Computed values

At the r2SCAN level, Nb2Tc (I4/mmm) shows a shear modulus of 100 GPa and a Young's modulus of 261 GPa. At the r²SCAN+U level, BaCo2Nb2O8 (I4_1/acd) shows a bulk modulus of 80 GPa. At the r2SCAN level, a Ca2Pt7HgP3(1 1 4) slab (I-4m2) (remark: perhaps lowered by a distortion) shows a surface energy of 1.15 J/m². According to r²SCAN+rVV10, a BaDyCuTe3(1 3 0) slab (Cmcm) has a surface energy of 0.49 J/m². According to r2SCAN, the (110) surface of Ag2MgSiS4 (Pc) has a surface energy of 0.36 J/m². At the r2SCAN level, the (001) surface of CaMg12Zn23O36 (Cm) shows a surface energy of 1.11 J/m². At the HSE06 level, HfSi29N40 (Pm) shows a calculated band gap of 5.08 eV. According to r²SCAN+rVV10, Cu2ZnSiSe4 (I-4) has a bulk modulus of 75 GPa.